DFT results

At the r2SCAN+U level, CaV$_2$SiO$_6$ (Cc, no. 9) shows a volumetric mass density of 3.81 g/cm3.
At the r2SCAN+D4 level, LiGeI$_3$ (R3m, no. 160) shows a volumetric mass density of 4.38 g/cm3.
At the r²SCAN level, RbCd3InO5 (P2/m) shows a volumetric mass density of 7.28 g/cm3, a formation energy ΔE$_{cp}$ relative to the most competing phases of 21 meV atom⁻¹ and an atomisation energy per atom of 3.48 eV atom⁻¹.
Experiment gives CaB2O4 (calciborite, Pccn) a density of 2.878 g/cm³. According to r²SCAN, calcium metaborate (CaB$_2$O$_4$) (C2, no. 5) has a volumetric mass density of 3.32 g/cm3 and an atomisation energy per atom of 6.58 eV atom⁻¹.
Experimentally, BaMnO3 (β, hexagonal, P63/mmc) has a density of 6.07 g/cm³ (pycnometry). According to r2SCAN+U+rVV10, 2H-BaMnO3 (P63/mmc) has a volumetric mass density of 5.93 g/cm3 and a formation energy ΔE$_{cp}$ relative to the most competing phases of 9 meV atom⁻¹.
In experiments on Eu2Si2O7 (type F (triclinic), P-1), the density is 5.3 g/cm³ (powder, 293 K, pycnometer). According to r²SCAN, europium disilicate (Eu$_2$Si$_2$O$_7$) (C2/m, no. 12) has a volumetric mass density of 5.23 g/cm3 and an atomisation energy per atom of 6.20 eV atom⁻¹.
According to r2SCAN+rVV10, Tl$_2$SrTa$_2$O$_7$ (I4/mmm, no. 139) has a volumetric mass density of 9.03 g/cm3 and an atomisation energy per atom of 6.31 eV atom⁻¹.
According to r2SCAN+U, K$_2$V$_4$O$_9$ (I-4, no. 82) has a volumetric mass density of 2.71 g/cm3 and a formation energy ΔE$_{cp}$ relative to the most competing phases of 42 meV atom⁻¹.
According to r²SCAN, NbFe3Al6 (Pmm2) has a volumetric mass density of 5.25 g/cm3, a formation energy ΔE$_{cp}$ relative to the most competing phases of 115 meV atom⁻¹, an atomisation energy per atom of 4.42 eV atom⁻¹ and a Fermi-level density of states of 0.04 per eV per atom.
At the r2SCAN+rVV10 level, La$_2$HfN$_2$Te$_2$ (I4/mmm, no. 139) shows a volumetric mass density of 7.86 g/cm3 and an atomisation energy per atom of 6.12 eV atom⁻¹.
At the GGA-PBE level, Sr$_5$H$_4$Br$_6$ (C2/m, no. 12) (spin-restricted) shows a volumetric mass density of 4.03 g/cm3 and an atomisation energy per atom of 3.17 eV atom⁻¹.
At the r²SCAN level, EuIr$_2$B (Fd-3m, no. 227) shows a volumetric mass density of 13.55 g/cm3, a formation energy ΔE$_{cp}$ relative to the most competing phases of 829 meV atom⁻¹, an atomisation energy per atom of 5.54 eV atom⁻¹ and a Fermi-level density of states of 0.78 per eV per atom.
At the r2SCAN+U level, MgCoB$_2$O$_5$ (P-1, no. 2) shows a volumetric mass density of 3.55 g/cm3 and a formation energy ΔE$_{cp}$ relative to the most competing phases of 11 meV atom⁻¹.
At the r²SCAN level, LiGaSnF6 (Cm) shows a volumetric mass density of 4.24 g/cm3 and an atomisation energy per atom of 4.20 eV atom⁻¹.
At the r2SCAN+rVV10 level, AuTeCl (P2$_1$/c, no. 14) shows a volumetric mass density of 7.42 g/cm3, a formation energy ΔE$_{cp}$ relative to the most competing phases of -2 meV atom⁻¹ and an atomisation energy per atom of 2.94 eV atom⁻¹.
According to r²SCAN, CuGa$_5$S$_4$ (I-4, no. 82) has a volumetric mass density of 4.34 g/cm3, a formation energy ΔE$_{cp}$ relative to the most competing phases of 95 meV atom⁻¹ and an atomisation energy per atom of 3.54 eV atom⁻¹.
At the r2SCAN+rVV10 level, NaTiBr$_4$ (P2$_1$/c, no. 14) shows a volumetric mass density of 3.94 g/cm3, a formation energy ΔE$_{cp}$ relative to the most competing phases of 51 meV atom⁻¹ and an atomisation energy per atom of 3.50 eV atom⁻¹.
According to r²SCAN, Ba$_2$Fe$_5$O$_8$(BO$_3$) (P3, no. 143) has a volumetric mass density of 4.96 g/cm3, a formation energy ΔE$_{cp}$ relative to the most competing phases of 12 meV atom⁻¹ and an atomisation energy per atom of 5.57 eV atom⁻¹.
At the r²SCAN level, BaTiS3 (Cmc21) shows a volumetric mass density of 4.01 g/cm3, a formation energy ΔE$_{cp}$ relative to the most competing phases of 12 meV atom⁻¹ and an atomisation energy per atom of 5.06 eV atom⁻¹.
At the r2SCAN+rVV10 level, TaSCl3 (Pc) shows a volumetric mass density of 4.19 g/cm3, a formation energy ΔE$_{cp}$ relative to the most competing phases of 17 meV atom⁻¹ and an atomisation energy per atom of 4.54 eV atom⁻¹.
According to r²SCAN, Li$_2$HgO$_2$ (I4/mmm, no. 139) has a volumetric mass density of 7.09 g/cm3 and an atomisation energy per atom of 3.22 eV atom⁻¹.
According to r²SCAN, Hf$_2$Nb$_3$Ni$_6$Ir$_9$ (R-3m, no. 166) has a volumetric mass density of 16.00 g/cm3, a formation energy ΔE$_{cp}$ relative to the most competing phases of 37 meV atom⁻¹, an atomisation energy per atom of 6.77 eV atom⁻¹ and a Fermi-level density of states of 0.40 per eV per atom.
When CoSbS (P213) is measured, the density is 7.08 g/cm³ (ullmannite type, high-pressure modification, 298 K, X-ray density). According to GGA-PBE, cobalt antimony sulfide (CoSbS) (P2$_1$3, no. 198) has a volumetric mass density of 7.07 g/cm3 and an atomisation energy per atom of 3.94 eV atom⁻¹.
At the GGA-PBE level, GdCuSi (P63/mmc) shows a volumetric mass density of 7.17 g/cm3, a formation energy ΔE$_{cp}$ relative to the most competing phases of -62 meV atom⁻¹, an atomisation energy per atom of 4.58 eV atom⁻¹ and a Fermi-level density of states of 0.35 per eV per atom.